DFT results

* Ag2AuGa4 (C2/m, #12): PET-OMat-S (machine-learned potential) average volume per atom 19 Å3/atom
* C3Mn2V2 (C2/m, #12): r²SCAN E_f -0.4 eV/atom